At the HSE06 level, the point defect Mn_Lu in fergusonite LuTaO4 (C2/c, #15) (1 in every 4 substituted) shows a substitution energy E_sub of 6.2 eV. According to PBEsol, Zn substituting for Ta in TaB2 (P-3m1) (1 in 18) has an electronic density of states near the Fermi level (within about 0.4 eV) of 0.304 states/eV per atom.